First-principles data

Ag3In (P-3m1, No. 164), neutral In-on-Ag antisite (next to 12 Ag), 36-atom cell, Ag-rich by SevenNet-l3i5 (machine-learned potential) -> formation enthalpy -0.34 eV
Ca4AlBi (P4mm, No. 99), Sr substituting for Ca (5-fold site), 1 in 16 by SevenNet-l3i5 (machine-learned potential) -> ΔE_sub -0.16 eV
B1 PbS, neutral Pb vacancy, 32-atom cell, Pb-rich by PET-MAD-S 1.6 (machine-learned potential) -> formation enthalpy 2.12 eV
(110)-oriented chalcopyrite CuGaTe2 surface (I-42d, No. 122), 8.5 Å film by WC (remark: doubtful: it includes the strain energy of another functional's geometry) -> surface energy σ 0.42 J m⁻²
BaSeS (Cc) by DFT (LDA) -> excess enthalpy over a mechanical mixture of C2/c BaS2 and C2/c BaSe2 18.36 meV/atom
MgCd2ZnSe4 (R3m, No. 160) by DFT-HSE06 -> theoretical largest gap near EF 2.023 eV, theoretical energy gap between occupied and unoccupied states 2.023 eV
Ti2SO (Imm2, No. 44), neutral O vacancy, 32-atom cell, from the pure elements by DFT-PBEsol -> formation enthalpy 5.41 eV
(0001)-oriented alpha-Ga2O3 surface, 9.1 Å film by DFT-PBE -> ⟨dNN⟩ 1.900 Å, vertical distance between the film's topmost and bottommost nuclei 6.976 Å, separation of the closest pair of atoms 1.798 Å
δ′-LiAl3 (Pm-3m), (111) surface, 20.9 Å film by DFT-r2SCAN -> N(E) within ~0.2 eV of EF 0.370 states/eV per atom
CdZnSSe (R3m), Ga substituting for Zn, 1 in 7 by PBE+D3(BJ) (remark: doubtful: it includes the strain energy of another functional's geometry) -> ΔE_sub 0.99 eV
NbOSe (P6_3mc, No. 186), two-dimensional crystal, 2 layers by DFT-r2SCAN -> N(E) within ~0.2 eV of EF 1.204 states/eV per atom
NaPb (P4/mmm, No. 123) by DFT-PBE -> N(E) within ~0.2 eV of EF 0.443 states/eV per atom, average electron speed at the Fermi level 10.65 10⁵ m/s
GeAsSe, neutral As-on-Ge antisite (site 1 of 2) in a sheet, 24-atom cell by PBE+D3(BJ) -> maximum local spin moment 0.196 Bohr magnetons
HfSiN2O (P2_1, No. 4), Ga substituting for Si, 1 in 6 by DFT-PBE -> ΔE_sub 4.04 eV
(110)-oriented Mg2CdZnO4 surface (P4mm, No. 99), 11.0 Å film by DFT-PBEsol -> surface energy σ 0.62 J m⁻²
Bi2Se (P-3m1, No. 164), neutral Se vacancy (6-fold site), 36-atom cell by AM05 (remark: doubtful) -> N(E) within ~0.4 eV of EF 0.413 states/eV per atom
(11-20)-oriented TiSi3C4 surface (P3m1, No. 156), 6.3 Å film by DFT-PBEsol -> VBM depth below vacuum 5.02 eV
Ti (Fm-3m), (110) surface, 8.6 Å film by rev-vdW-DF2 -> N(E) within ~0.2 eV of EF 1.506 states/eV per atom
(001)-oriented Mg2MnB6 surface (C2/m, No. 12), 6.1 Å film by DFT-PBEsol -> total magnetic moment per atom 0.24 μB per atom
HfZrTa2Se8 (P2/m), As substituting for Se (next to 2 Hf and 1 Ta), 12.5% As by rev-vdW-DF2 -> N(E) within ~0.4 eV of EF 0.359 states/eV per atom
Pb2SSe (R3m, No. 160) by DFT (LDA) -> cell length a 4.208 Å, c 20.61 Å, crystal density 8.283 g/cm3, ⟨dNN⟩ 2.953 Å, separation of the closest pair of atoms 2.929 Å
Ga5P4As (Cm, No. 8) by MACE-MPA-0+D3(BJ) (machine-learned potential) (remark: without LO-TO splitting) -> highest Γ-point phonon frequency 370 cm-1
La2Y2Lu2O9 (P3m1, No. 156), F substituting for O (next to 3 La and 1 Lu), 1 in 27 by DFT-r2SCAN -> net spin magnetic moment per cell 1 Bohr magnetons, maximum local spin moment 0.051 Bohr magnetons
(010)-oriented Au3Ag surface (C2/m, No. 12), 7.2 Å film by PW91 -> N(E) within ~0.2 eV of EF 0.285 states/eV per atom